Relaxed structures from a DFT study of atomic F adsorbed on Ir(211) precovered with 14.6 F per nm²

They can include metastable forms and reference structures, such as a clean host or a free molecule. Learned potentials proposed many of the starting structures, and made any amorphous part.

A slab (F17Ir72), relaxed in rev-vdW-DF2 with the first 36 atoms held:
89
Lattice="10.5678 0 0 -2.1136 10.3543 0 0 0 22.5" pbc="T T F"
Ir 9.511 0.863 6
Ir 7.397 2.589 6
Ir 5.284 4.314 6
Ir 3.17 6.04 6
Ir 1.057 7.766 6
Ir -1.057 9.492 6
Ir 3.523 0 6.788
Ir 1.409 1.726 6.788
Ir -0.705 3.451 6.788
Ir 7.75 5.177 6.788
Ir 5.636 6.903 6.788
Ir 3.523 8.629 6.788
Ir 5.988 0.863 7.575
Ir 3.875 2.589 7.575
Ir 1.761 4.314 7.575
Ir -0.352 6.04 7.575
Ir 8.102 7.766 7.575
Ir 5.988 9.492 7.575
Ir 0 0 8.363
Ir 8.454 1.726 8.363
Ir 6.341 3.451 8.363
Ir 4.227 5.177 8.363
Ir 2.114 6.903 8.363
Ir 0 8.629 8.363
Ir 2.466 0.863 9.151
Ir 0.352 2.589 9.151
Ir 8.806 4.314 9.151
Ir 6.693 6.04 9.151
Ir 4.579 7.766 9.151
Ir 2.466 9.492 9.151
Ir 7.045 0 9.938
Ir 4.932 1.726 9.938
Ir 2.818 3.451 9.938
Ir 0.705 5.177 9.938
Ir -1.409 6.903 9.938
Ir 7.045 8.629 9.938
Ir 9.496 0.844 10.721
Ir 7.376 2.57 10.727
Ir 5.269 4.294 10.731
Ir 3.148 6.013 10.73
Ir 1.04 7.747 10.73
Ir -1.071 9.466 10.727
Ir 1.41 1.7 11.468
Ir 9.838 3.448 11.468
Ir 7.734 5.167 11.506
Ir 5.625 6.893 11.501
Ir 3.515 8.616 11.501
Ir 1.402 10.337 11.506
Ir 5.984 0.86 12.332
Ir 3.868 2.592 12.343
Ir 1.775 4.331 12.324
Ir -0.348 6.034 12.343
Ir 8.1 7.761 12.333
Ir 5.989 9.492 12.331
Ir 0.031 0.047 13.042
Ir 8.494 1.766 13.042
Ir 6.375 3.488 13.045
Ir 4.268 5.224 13.044
Ir 2.152 6.952 13.044
Ir 0.029 8.67 13.045
Ir 0.358 2.596 13.735
Ir 2.464 0.881 13.798
Ir 8.825 4.316 13.798
Ir 6.706 6.062 13.804
Ir 4.599 7.79 13.8
Ir 2.484 9.508 13.804
Ir 4.847 1.624 14.609
Ir 2.683 3.332 14.61
Ir 0.614 5.022 14.609
Ir 9.077 6.799 14.61
Ir 6.978 8.55 14.61
Ir 4.868 10.274 14.61
F 8.309 1.451 15.114
F 6.12 3.181 15.094
F 3.969 4.895 15.079
F 1.888 6.593 15.079
F -0.22 8.358 15.093
F 8.214 10.157 15.114
F 2.092 0.473 15.643
F 8.5 3.87 15.643
F 6.348 5.632 15.636
F 4.243 7.354 15.63
F 2.135 9.072 15.636
F 5.893 0.74 16.203
F 3.755 2.451 16.191
F 1.579 4.091 16.244
F -0.464 5.895 16.192
F 8.001 7.648 16.202
F 5.876 9.354 16.207
